Calculated properties

short-circuited NiSi₂(111)/ZrO₂(111)/NiSi₂(111) capacitor with a ferroelectric Pca2_1 film and Si-terminated electrodes, 6 cation planes thick, fluorite-type NiSi2 strained to fit the film, abrupt single-domain model, polarization counted from cubic fluorite, at the interface that the polarization points away from by r2SCAN+rVV10 (remark: not checked against measurements; the electrode is strained by up to 5.6%; the film reconstructed here) -> areal density of contacts between zirconium in the film and nickel in the electrode 6.6 per nm², minimum distance between Zr in the film and Ni in the electrode 3.16 Å, avg. contact length, film Zr to electrode Ni 3.33 Å